Formula & Symmetry & Theory & Remark & Result & experimental value \\
\hline
monoclinic Nb2MnS6 & C2/m, No. 12 & DFT-r2SCAN & With all its spins parallel, the crystal lies 34 meV per spin above this order in r2SCAN+rVV10, which is far less than in the model. So its spins don't follow the model, and none of these values can be relied on & asymptotic Curie temperature -636 K & - \\
hexagonal Al3PtCo2Zr3 & P-62m, No. 189 & DFT-r2SCAN & - & asymptotic Curie temperature 67 K; magnon bandwidth 535 meV; maximum magnon velocity v_max 140 km s⁻¹; minimum magnon velocity v_min 99 km s⁻¹ & - \\
V4Rh4Pd5 & I4/m & DFT-r2SCAN & - & asymptotic Curie temperature 152 K & - \\
monoclinic MoIn3O7 & P2_1, No. 4 & DFT-r2SCAN & - & asymptotic Curie temperature 41 K & - \\
V12CrAl3 & Pmmm & DFT-r2SCAN & - & asymptotic Curie temperature -42 K & - \\
tetragonal AlInV4 & P4/mmm, No. 123 & DFT-r2SCAN & The state that began with all its spins parallel has lost its moments, and lies 11 meV per spin above this order in r2SCAN, which is far less than parallel spins do in the model. So its spins don't follow the model, and none of these values can be relied on & asymptotic Curie temperature -130 K & - \\
Ti5TaSn2 & P-4m2 & DFT-r2SCAN & - & asymptotic Curie temperature 216 K & - \\
orthorhombic PdCuO3 & Cmmm, No. 65 & r2SCAN+U & - & asymptotic Curie temperature -47 K & - \\
cubic Mn4ZrMg & F-43m, No. 216 & DFT-r2SCAN & - & asymptotic Curie temperature -947 K & - \\
C15 Ru2La & - & DFT-r2SCAN & The state that began with all its spins parallel has moments of quite other sizes, and lies 0.56 meV per spin above this order in r2SCAN, which is far less than in the model. So its spins don't follow the model, and none of these values can be relied on & asymptotic Curie temperature 144 K; maximum magnon velocity v_max 24 km s⁻¹ & - \\
Ba2YRuO6 & Fm-3m & DFT-r2SCAN & - & asymptotic Curie temperature -268 K & Curie-Weiss temperature = -571 K (double perovskite) \\
triclinic Mn4MgCuO8 & P1, No. 1 & DFT-r2SCAN & - & asymptotic Curie temperature -169 K & - \\
tetragonal Ga2V5Ti & P-4m2, No. 115 & DFT-r2SCAN & - & asymptotic Curie temperature -90 K & - \\
Y2CoGaC & P4/mmm & DFT-r2SCAN & - & asymptotic Curie temperature -475 K & - \\
orthorhombic europium triiodide (EuI3) & Cmcm, No. 63 & r2SCAN+U & - & asymptotic Curie temperature 57 K & - \\
Ag2IrO4 & C2/m & DFT-r2SCAN & - & asymptotic Curie temperature 59 K & - \\
cubic MgCu6O8 & Fm-3m, No. 225 & DFT-r2SCAN & - & asymptotic Curie temperature 32 K & - \\
cubic Mn4VTa & F-43m, No. 216 & DFT-r2SCAN & - & asymptotic Curie temperature -1950 K & - \\
cubic MoFe3Sr4O12 & Im-3m, No. 229 & DFT-r2SCAN & - & asymptotic Curie temperature -253 K & - \\
Zr2Ti3Bi2 & C2/m & DFT-r2SCAN & The state that began with all its spins parallel has moments of quite other sizes, and lies 45 meV per spin above this order in r2SCAN, which is far less than in the model. So its spins don't follow the model, and none of these values can be relied on & asymptotic Curie temperature -171 K & - \\
orthorhombic FeYSi3 & Cmmm, No. 65 & DFT-r2SCAN & With all its spins parallel, the crystal lies 9.0 meV per spin above this order in r2SCAN, which is far less than in the model. So its spins don't follow the model, and none of these values can be relied on & asymptotic Curie temperature -14 K & - \\
hexagonal strontium cobaltate (SrCoO3) & P6_3/mmc, No. 194 & r2SCAN+U & - & asymptotic Curie temperature 172 K & - \\
hexagonal Al3CuCo2Zr3 & P-62m, No. 189 & DFT-r2SCAN & - & asymptotic Curie temperature -67 K; magnon bandwidth 709 meV; maximum magnon velocity v_max 170 km s⁻¹; minimum magnon velocity v_min 120 km s⁻¹ & - \\
Ag2NbV2S6 & P-1 & DFT-r2SCAN & - & asymptotic Curie temperature -61 K & - \\